Calculated properties

compound	space group	system	functional	remark	maximum zone-center phonon frequency (no LO-TO splitting) [cm⁻¹]
monoclinic SbNO	Cc, #9	(001)-plane biaxial strain: +0.5%	rev-vdW-DF2	doubtful: it relaxed to a cell whose proportions differ from the given one's by over 8%; without LO-TO splitting	736
tetragonal Mo5PtAl2	P-4m2, #115	-	EAM (force field)	without LO-TO splitting	320
SnPtS2Te2	P2/m	-	rVV10	doubtful: it relaxed to a cell whose proportions differ from the given one's by over 8%; without LO-TO splitting	278
trigonal Na2SnSTe2	P3m1, #156	-	GGA-PBEsol	without LO-TO splitting	233